Simulation summary

1. polar orthorhombic (Pca21) HfO2 with Sc on 6.25% of the cation sites and compensating vacancies on 1.56% of the O sites, (111)-oriented film at +2% biaxial strain, single Hf30Sc2O63 special quasirandom structure: DFT-LDA (remark: not checked against measurements) calculated band gap (counting any defect levels) 3.54 eV
2. baddeleyite-type hafnia, point defect As_{Hf}, charge +1, atom: O with 3 Hf at 2.04 to 2.09 Å, 2.9 Å from the defect: PBEsol ΔSCF on r2SCAN geometries (remark: such values missed their lab check) core-level O 1s binding-energy shift (relative to the same site in the perfect crystal) -0.52 eV, core-level O 1s binding-energy shift (relative to the mean over O's sites in the perfect crystal) -0.28 eV
3. metal-insulator-metal stack (amorphous Al2O3, Mo(110) electrodes, O excess of 6.2 atoms/nm²), O atom (bonded to 4 Al at 1.79 to 2.13 Å; 3.4 Å into the amorphous Al2O3 from the electrode's outer plane) in a stack: LAK ΔSCF on r2SCAN geometries (remark: atoms' shifts narrowly missed their lab check; one small model of the interface; the stack has a lower, rebuilt form; the oxide's binding energies are probably too high) core-level O 1s binding energy (from the Fermi level, calibrated to one measured line) 532.26 eV
4. α-quartz SiO2 (P3221), N on O's site next to N on O's site, charge -1, spin 1/2, about C1 symmetry, nucleus: O with 2 Si at 1.59 to 1.65 Å, 2.73 Å from the atom with the most spin: r2SCAN on HSE06 geometries (remark: HSE06, which gave the structure, may spread the hole too far) quadrupole coupling eQVzz/h of ¹⁷O -4.73 MHz, net spin on the atom (in its Voronoi cell) 0.005 electrons
5. excess Sn atom in non-crystalline AlN, averaged over the lowest-energy site in each cell: PBEsol on r2SCAN geometries (remark: not checked against measurements; a learned potential made the glass; a charge between them is left out, as it didn't stay on the guest) transition level above valence band (+4/+2) 0.09 eV
6. hydroxyl-covered (0001) face of alpha-Al2O3 bearing 15.3 bridged OH groups per square nanometre, Ta atom (bonded to 5 Cl, and to O of the surface) of intact adsorbed TaCl5, areal coverage of 0.73 per square nanometer: HSE06 ΔSCF on r2SCAN+rVV10 geometries (remark: its lab check passed, but had no case like this; its calibration, in a metal, may not carry over; a bond of the surface opens; less sure, as electrons probably drifted into a level that the hole pulls down; less sure for a transition metal in a compound) core-level Ta 4f7/2 binding energy (from the vacuum level of the adsorbate-free surface, calibrated to one measured line) 31.45 eV
7. gaseous Hf(NEtMe)(OMe)3: PBE0-D3(BJ) Hf-N distance (centre to ligand) 2.044 Å, Hf-O distance (centre to ligand) 1.915 Å, intrinsic atomic orbital charge on the central Hf 1.52 e, Bader charge on the central Hf 2.63 e
8. clean Si-Co-Si trilayer-terminated CoSi2(111), surface Co atom (bonded to 7 Si, and to C of the adsorbate; 0.4 Å below the adsorbate-free surface's top heavy atom) beside reacted CF3COOH (split into OH (on Co and Si) and C2F3O (on Co and Si)), areal coverage of 0.91 per square nanometer: PBEsol ΔSCF on r2SCAN+rVV10 geometries (remark: its lab check passed, but had no case like this; its calibration, in a metal, may not carry over; other products may be lower) core-level Co 2p3/2 binding energy (from the Fermi level, calibrated to one measured line) 779.04 eV
9. H/Si0.5Ge0.5(100)-(2×1) with two H per dimer, one on each atom, Cl atom (in ClH2Si; bonded to Si) of the adsorbed product of the step Si-H* + SiH2Cl2 → Si-SiH2Cl* + HCl, areal coverage of 0.82 per square nanometer: PBEsol ΔSCF on r2SCAN+rVV10 geometries (remark: not checked against measurements; one random arrangement of the alloy; the product may have lower forms) core-level Cl 2p3/2 binding-energy shift (relative to Cl bonded to Si in gaseous SiH2Cl2) -2.23 eV
10. [V(H2O)6]²⁺(aq) ⇌ [V(OH)(H2O)5]⁺(aq) + H⁺(aq): ωB97M-V/C-PCM//B3LYP-D4 with no outer waters and a literature proton hydration energy (remark: the same calculation in ωB97M-V/SMD missed its lab check) pKa at 25 °C 9.9
11. aqueous-phase Si–O bond scission via O-attack of NH2OH on the SiO2 model cluster Si(OH)F2-OSiH3, extra explicit waters: 3, etchant: 1 M, mechanism: associative, path: alternative to the lowest found: r2SCAN-D4/SMD//B3LYP-D4 (remark: this method missed its lab check) Gibbs energy barrier at 25 °C (largest rise from the reactants or any minimum reached first) 73.7 kJ/mol
12. bare (0001) face of ruthenium, reaction RuO4 → RuO3* + O* at a full inhibitor layer of 1,3-dimethylimidazol-2-ylidene (bound by IMe → C5H7N2* + ½ H2; 3.8 per nm²), less one molecule per cell,, A = 1.57 nm² per cell: optB88-vdW//r2SCAN+rVV10 (remark: not checked against measurements; a structure isn't fully relaxed; its electronic state is in doubt; other bonds change too) reaction energy (from the separated reactants to the adsorbed products) -5.07 eV
13. gas-phase reaction GaMe2(OiPr) + H2O → GaMe2(OH) + iPrOH: CCSD(T)//PBE0-D3(BJ) (remark: not checked against measurements) reaction enthalpy at 298 K 5.3 kJ/mol
14. bare (110) face of tungsten, tetraisopropoxohafnium adsorbed on a full inhibitor layer of aniline (bound by aniline → C6H6N* + ½ H2; 2.0 per nm²), A = 1.48 nm² per cell: transition-state theory on optB88-vdW//r2SCAN+rVV10 (remark: not checked against measurements; with estimated vibrations) Arrhenius activation energy of molecular desorption (250 °C) 2.13 eV, log10 of the rate constant of molecular desorption in s⁻¹ (150 °C) -2.1, log10 of the rate constant of molecular desorption in s⁻¹ (250 °C) 2.8, log10 of the rate constant of molecular desorption in s⁻¹ (350 °C) 6.0
15. gas-phase reaction Al(CH3)3 + Si(OH)3(Si(OH)3) → Al(Si(OH)3)(CH3)2 + Si(OH)3(CH3), second reactant: a molecular model of an oxygen vacancy, which is an Si-Si bond; surface modeled: silica: transition-state theory with Eckart tunneling on ωB97M-V//ωB97X-D3(BJ) (remark: not checked against measurements; the pair has a much lower bound form, so the molecule may stay on the site instead; another of the model's groups binds in the highest saddle, which may lie too low) log10 of the reaction probability per collision (100 °C, high-pressure limit) -13.5, log10 of the reaction probability per collision (200 °C, high-pressure limit) -12.1, log10 of the reaction probability per collision (300 °C, high-pressure limit) -11.2, log10 of the reaction probability per collision (400 °C, high-pressure limit) -10.6
16. wurtzite AlN co-doped with Zn (16.7% of cation sites) and Zr (16.7% of cation sites), (0001)-oriented film at 0% biaxial strain, single Al32Zn8Zr8N48 special quasirandom structure: DFT-LDA (remark: not checked against measurements) longitudinal sound speed along c at open circuit 8.25 km/s